DFT results

## Al4AsGa2P5 (#8), +2% biaxial strain in the (001) plane
DFT (r2SCAN) results
volume: 21.3 Å³ per atom